Calculated properties

## Al5O12Sc3 (Ia-3d, No. 230)
DFT-r2SCAN results
mass density: 3.86 g/cm3
signed distance to the hull of all other phases (positive above): 27 meV/atom
cohesive energy: 6.69 eV per atom